Computed values

Q: What does r²SCAN, intrinsic part, bands filled at 300 K give for monoclinic AgSbTe in C2/m?
A: The r2SCAN spin Hall conductivity with spin polarization parallel to the spin current is 110 ħ/e S/cm and the spin Hall conductivity σ$_{SH}$ from the r2SCAN meta-GGA is 180 ħ/e S/cm.

Q: What does r²SCAN, intrinsic part, bands filled at 300 K give for cubic HfSb in P2$_{1}$3?
A: The r2SCAN spin Hall conductivity with spin polarization parallel to the spin current is 214 ħ/e S/cm and the spin Hall conductivity σ$_{SH}$ from the r2SCAN meta-GGA is -599 ħ/e S/cm.

Task: estimate the r²SCAN, intrinsic part, bands filled at 300 K result for monoclinic InSbTe$_{4}$ in C2/m.
Answer: r2SCAN spin Hall conductivity with spin polarization parallel to the spin current 156 ħ/e S/cm and spin Hall conductivity σ$_{SH}$ from the r2SCAN meta-GGA 176 ħ/e S/cm

Task: estimate the r²SCAN, intrinsic part, bands filled at 300 K result for hexagonal LaAu$_{2}$Zn$_{3}$ in P6/mmm.
Answer: r2SCAN spin Hall conductivity with spin polarization parallel to the spin current 219 ħ/e S/cm and spin Hall conductivity σ$_{SH}$ from the r2SCAN meta-GGA 485 ħ/e S/cm